Calculated properties

Ag substituting for Co at the Σ11 (113)[1-10] symmetric tilt grain boundary in fluorite CoSi2, one solute atom per 0.94 nm² | DFT-PBEsol (remark: not checked against measurements; the fracture surfaces are metastable) | change in ideal work of separation per segregant atom, Rice-Wang thermodynamic model, segregant at its most favourable site on either fracture surface (negative if embrittling): -1.66 eV
Mo [Im-3m], Hf diffusion by exchange with a vacancy, substitutional on the Mo site, paired with V_Mo | DFT (r2SCAN) | Bader charge on Hf at the saddle point: 1.20 e | transition-state hafnium magnetic moment: 0.0 μ_B | V_rel (saddle point): -1.6 Å³ | closest Hf-Mo contact in the saddle-point configuration: 2.75 angstrom
gas-phase ion-pair formation e⁻ + Mo(OMe)4 → Mo(OMe)3⁺ + OCH3⁻ + e⁻ | PBE0-D3(BJ)//ωB97X-D3(BJ) (remark: not checked against measurements; a ground state's spin is unsure) | thermodynamic threshold (T = 0 K): 8.14 eV
interstitial O at the coincidence interface of C54 TiSi2(001) with Ru(0001), solute areal density 1/(0.79 nm²), lattice-matched with 1:3 surface cells at a relative rotation of 29.9°, Ru lattice strained 2% and 1.4%, lattice parameters ordered a < b < c | DFT-PBEsol (remark: not checked against measurements; an idealized interface, with no sites tried inside the Ru) | segregation energy for the energetically preferred site, interstitial solute in bulk TiSi2 as reference (negative = stable segregation): -0.57 eV